Calculated properties

* Sc2Br4ICl (Cm): HSE06+D3 calculated direct gap E_g,dir 4.008 eV
* Fe3PtN (Pm-3m): TPSS ΔH_f -0.15 eV/atom
* CsNaSeF6 (No. 149): r2SCAN frequency of the lowest Γ-point optical mode (negative values denote imaginary frequencies) 43.22 cm⁻¹, average high-frequency dielectric constant 2.082, polarization-averaged long-wavelength refractive index 1.443, signed birefringence (n_ε − n_ω) -0.004
* PdNi2ZnCd2 (No. 107): vdW-DF3-opt1 (remark: doubtful: it includes the strain energy of another functional's geometry) mixing enthalpy with respect to P4/mmm PdNi2Zn3 and P4/mmm PdNi2Cd3 31.10 meV per atom
* AuRh3 (No. 187): PET-OMat-S (machine-learned potential) mean atomic volume 15.1 Å^3/atom
* Cd2Zn6S5Se3 (P3m1): PBEsol frequency of the lowest Γ-point optical mode (negative values denote imaginary frequencies) 21.28 cm⁻¹
* Pb2ScNbO6 (No. 123): PET-OMat-S (machine-learned potential) mean atomic volume 13.9 Å^3/atom
* MoSiGe (P3212): PET-MAD-S 1.6 (machine-learned potential) frequency of the lowest Γ-point optical mode (negative values denote imaginary frequencies) 157.5 cm⁻¹
* cinnabar (HgS) (No. 154), uniaxial strain ε = +1.5% along [0001]: r²SCAN+D3(BJ) ΔE vs. the undeformed cell 0.637 meV per atom, longitudinal stress in uniaxial tension (+) or compression (−) 0.595 GPa
* Zn5SSe4 (R3m): HSE06 frequency of the lowest Γ-point optical mode (negative values denote imaginary frequencies) 39.23 cm⁻¹
* Ti2MoB2 (No. 127): PBEsol ρ(300 K) 12.8 micro-ohm cm
* CaMg2CdO4 (No. 65), -1.5% isotropic strain within the (001) plane: PBEsol+D3(BJ) average high-frequency dielectric constant 4.044, polarization-averaged long-wavelength refractive index 2.011
* V3Zn6AlGa2 (No. 12): PET-OMat-S (machine-learned potential) ΔH_f -0.14 eV/atom
* TiNbGe (No. 139): PBEsol (remark: without LO-TO splitting) top zone-centre optical mode 310 cm⁻¹
* TaIrGe (F-43m): r2SCAN frequency of the lowest Γ-point optical mode (negative values denote imaginary frequencies) 180.5 cm⁻¹, average lattice thermal conductivity at 300 K 33.98 W/(m·K), average κ_L at 300 K (isotopically pure) 35.44 W/(m·K)
* HfNi3Zn4 (No. 139): MACE-MPA-0 (machine-learned potential) (remark: without LO-TO splitting) top zone-centre optical mode 250 cm⁻¹
* CaLaPdGa (No. 216): HSEsol mean atomic volume 23.9 Å^3/atom
* BaMgB2O5 (No. 5), +1% isotropic strain within the (100) plane: r2SCAN ΔE vs. the undeformed cell 0.899 meV per atom, mean in-plane stress (negative in compression) 1.095 GPa
* Ca2AgAuCu2Si4 (No. 21): PET-OMat-S (machine-learned potential) incompressibility 86 GPa
* CaAl2Bi2 (No. 166): PBEsol frequency of the lowest Γ-point optical mode (negative values denote imaginary frequencies) 49.88 cm⁻¹
* TaRhAgCu (No. 216), lattice fixed to that of TaRhCoCu: r²SCAN+rVV10 near-Fermi-level density of states (DOS, window half-width ≈ 0.2 eV) 0.790 states/eV per atom, Fermi velocity averaged over the Fermi surface 2.985 10⁵ m/s
* Ga2SnPbSe2 (No. 160): r²SCAN+rVV10 (remark: doubtful: the cells may differ in a second way, such as a distortion that only some of them made, so their differences needn't come from the stated change) frequency of the lowest Γ-point optical mode (negative values denote imaginary frequencies) 23.43 cm⁻¹
* GaTaO4 (No. 109): LDA directionally averaged hole effective mass (harmonic mean) 1.894 m_0
* Sr4As2ClBr (No. 10): r²SCAN+D4 (remark: doubtful: it includes the strain energy of another functional's geometry) ΔH_f -1.94 eV/atom